Simulation summary

compound & space group & case & theory & remark & result \\
\hline
In2AlAs2Sb & Cm & (010) face, 4.3 Å thin film & HSE06 & - & IP 5.53 eV \\
VPt2S6 & P-3m1 & Fe replacing vanadium, site fraction 1/4 & MACE-MPA-0 (machine-learned potential) & doubtful: it includes the strain energy of another functional's geometry & substitutional energy 1.63 eV \\